[DFT-PBEsol] α-cristobalite SiO2(101) with a single-silanol density of 4.9 nm⁻², band of the C-H stretch of CH2 bonded to C and N (the higher in wavenumber of 2 such; one mode per cell) at the reacting site after the step O-H* + SiMe3(NEt2) → O-SiMe2(NEt2)* + CH4, in-plane cell area of 1.6 nm² (remark: not checked against measurements; the product may have lower forms; rough, from few k-points): in-plane IR intensity per cell (x + y) = 11 km/mol